Calculations on hafnium-site tantalum adjacent to oxygen-site sulfur in monoclinic hafnium oxide (space group P21/c) (charge -1, spin 1, on the O site with 3 Hf at a mean 2.08 Å, about C1 symmetry) with r2SCAN on HSE06 geometries yield a total spin-up minus spin-down population of the Hf atoms of 0.26 electrons, a total spin-up minus spin-down population of the O atoms of 0.50 electrons, a total spin-up minus spin-down population of the S atoms of 0.06 electrons and a total spin-up minus spin-down population of the Ta atoms of 1.19 electrons.